DFT results

- gas-phase proton-transfer reaction Ga(CH$_{3}$)I$_{2}$ + HI → GaI$_{3}$ + CH$_{4}$: ωB97X-D3(BJ) new Ga–I bond length in the first product 2.44 angstrom, MBO of the newly formed Ga–I bond in product 1 1.18, net atomic charge of Ga in the first product by Hirshfeld partitioning 0.32 e, d(H–C) of the new bond in the second product 1.10 angstrom, Mayer's bond order for the new hydrogen-carbon bond in the second-listed product 1.00